Cu substituting for Ge (site 2 of 2) in Ge3N4 (P31c) (1 in 12) was studied in optPBE-vdW (remark: doubtful: the moment doesn't fit the electron count, so bands are partly filled on this k-mesh), where its total spin moment per cell equals 2.5 μ_B and its max. atomic spin moment m_s equals 0.666 μ_B.